At the r²SCAN ΔSCF on r²SCAN+rVV10 geometries level, a C atom (bonded to 3 H and C; C-C 1.52 Å) of intact adsorbed Ru(EtCp)2 on bare Mo(110) (coverage 0.89 per nm²) (remark: its lab check passed, but had no case like this; partly dissociated, with a bond stretched by over 18%) shows a C 1s binding energy (referenced to the Fermi level, calibrated to one measured line) of 284.97 eV.
According to HSE06 on r²SCAN geometries, a Ga atom (bonded to 4 O; 2.34 Å from the defect) at interstitial H (charge -1; as a hydroxyl; nearest metals Ga at 2.3 Å, In at 2.6 Å, In at 2.8 Å, Ga at 3.0 Å and In at 3.3 Å) in amorphous indium-gallium oxide (3:1 In:Ga) (remark: such values missed their lab check; a learned potential made the glass; the structure isn't a minimum in HSE06; it may ionize in a larger cell; metals trap two of the electrons, and in HSE06 such forms are almost never as stable as charge +1; includes a lasting rearrangement of the glass) has a ⁷¹Ga quadrupolar coupling constant C_Q of -13.7 MHz.
At the RPBE level, N solute atom at the [001] symmetric tilt Σ5 (310) grain boundary in face-centred cubic Au (Γ = 1/0.54 atoms/nm²) (remark: the same calculation in r2SCAN missed its lab check) shows an energy change on moving the solute from an interstitial site in bulk Au to the most stable segregation site of -0.64 eV.
At the r²SCAN level, Al3Sc in Pm-3m (L12 structure, in uniaxial strain normal to (110), lateral lattice held) (remark: past the first instability in r2SCAN) shows a d(Al–Sc) of the most stretched bond at tensile strain ε = 42% of 4.100 angstrom.
According to HSE06 on r²SCAN geometries, an O atom (bonded to 3 Ga at 1.83 to 2.26 Å) in amorphous Ga2O3 (quenched structure 6, no defects) (remark: such values missed their lab check; a learned potential made the glass) has an oxygen-17 quadrupolar coupling C_Q of 5.40 MHz.
At the r²SCAN+rVV10 level, a C atom (bonded to 2 H, and to 2 Si and Ti of the surface) of intact adsorbed CH2 on clean C54 TiSi2(001) surface (areal coverage of 0.64 per square nanometer) (remark: the thin slab distorts; the surface is metastable, as it has a lower form) shows a length of the shortest carbon–hydrogen bond of 1.11 angstrom, a maximum C–H bond length of 1.12 angstrom, a shortest adsorbate–surface C–Si distance of 1.94 angstrom, a max. C-Si bond length (adsorbate-substrate) of 1.95 angstrom, an interatomic distance of the C-Ti bond (adsorbate to substrate) of 2.55 angstrom and a height relative to the topmost heavy atom of the surface before adsorption of 1.0 angstrom.
According to r²SCAN+rVV10//rev-vdW-DF2, AlCl3 on Al-terminated RuAl(100) with 11.2 preadsorbed CO per nm² (surface cell area 1.07 nm²) (remark: the same calculation in rev-vdW-DF2 missed its lab check on clean surfaces; it may split as it lands) has an E_ads (negative if bound) of -0.34 eV.
At the r²SCAN level, Cu replacing Si at the Σ5 (210) symmetric tilt boundary about [001] in fluorite-structured NiSi2 (replacing Si at the most compressed boundary site, coverage of one solute atom per 1.30 nm²) (remark: not checked against measurements) shows an E_seg relative to a substitutional site in bulk NiSi2 (negative if bound) of 0.62 eV.
At the rev-vdW-DF2 with HSE06 band edges level, Ca on B's site in BN in F-43m (with the pure elements as reservoirs) (remark: not converged with the cell's size; not checked against measurements) shows a formation energy with the Fermi level at midgap of 9.79 eV and a q minimizing the formation energy E_f(q) at E_F = E_g/2 above the VBM of -1 e.
According to rev-vdW-DF2, a 4-atom Mo cluster on bare monoclinic WO3(001) (unreacted with the surface) (remark: the same calculation in r2SCAN+rVV10 missed its lab check; an atom lies within the surface; may include a change of the surface itself; the two forms lie at unlike depths, so it's no preference of shape) has a heaped or upright form energy, taken relative to the flat-lying form of 0.29 eV.
At the r²SCAN+rVV10 level, the etch step (*Ge)2GeF2 + HCl(g) → (*Ge)GeClF2 + *GeH (HCl breaking the Ge-Ge back bond; once the site has reacted with 1 F2) on Ge(111), with one F on each top Ge atom (1.25 nm² cell) (remark: this method missed its lab check on barriers; an adsorbed atom starts beneath the surface; other bonds change too) shows a barrier height measured from the adsorbed state of 1.24 eV, a ΔE_TS (relative to the separated reactants) of 0.98 eV, a reverse activation barrier, E_a,rev of 1.04 eV and an E_a,overall (largest rise from any state to a later one) of 1.24 eV.
According to PBEsol on HSE06 geometries, a Nb dopant on a Zr site adjacent to a Sc dopant on a Zr site in baddeleyite (zirconia) (charge +1, spin 1/2, about C1 symmetry, nucleus: O with 2 Zr at 2.18 to 2.26 Å and 1 Sc at 2.20 Å, with the most spin) (remark: a lower, rearranged state exists) has a ¹⁷O isotropic hyperfine coupling constant of -19.3 MHz, a ¹⁷O anisotropic hfi parameter (A∥ − a)/2 of -77.8 MHz, an e²qQ/h for ¹⁷O of -8.45 MHz and a Voronoi spin population of the atom of 0.536 electrons.